Q: What does r2SCAN give for Pr5Ru3Al2 (I213)?
A: The B_0 is 77 GPa.